Simulation summary

Q: What does HSE06 give for cubic perovskite barium metasilicate?
A: The calculated bandgap is 3.33 eV.

Task: estimate the HSE06 result for (NO2)8Tc(AsF6)7F6 (P1).
Answer: calculated bandgap 2.22 eV